First-principles data

When a (100)-oriented surface of ordered Ge₀.₅Si₀.₅O₂ in Pmn2₁, no. 31 (4.2-Å-thick slab) is calculated with PBE0@PBE, the ionization energy is 8.94 eV.

When a (100)-oriented surface of ordered Hf₀.₅Zr₀.₅O₂ in I4̄m2, no. 119 (8.0-Å-thick slab) is calculated with HSE06@PBE, the ionization energy is 7.97 eV.

In the lab, SnO (P4/nmm) shows an ionisation energy of 4.65 eV (film, p-type, measured in air, photoelectron spectroscopy in air). We ran MS2 on a sheet of α-SnO in P4/nmm (2 layers) and found that its ionization energy is 4.69 eV.

When a (010)-oriented surface of Sr2PbO4-type cadmium orthostannate (10.0-Å-thick slab) is calculated with LDA, the ionization energy is 6.29 eV.